dried a-SiO2 slab with a free OH coverage of 1.4 nm⁻² and strained Si exposed at the surface, C atom (bonded to 3 H and C) of intact adsorbed Si(nPr)(OMe)3, coverage 0.69 per nm²; r2SCAN ΔSCF on r2SCAN+rVV10 geometries (remark: its lab check passed, but had no case like this; one small patch, and a learned potential made the glass; the surface is metastable, as it has a lower form); C 1s binding energy (referenced to the vacuum level of the adsorbate-free surface, calibrated to one measured line) 291.01 eV